Compound & Symmetry & Theory & Remark & Photodiode 3 dB bandwidth [GHz] & Saturation current density J$_{sat}$ [A/cm²] \\
\hline
K$_{2}$Hf$_{2}$S$_{5}$ & C2/c, monoclinic & a photodiode's simulation (drift-diffusion, with HSE06's gap and carriers and r2SCAN+rVV10's spectrum) & for evenly absorbed light, since the calculation absorbs none & 0.825 & 235.9 \\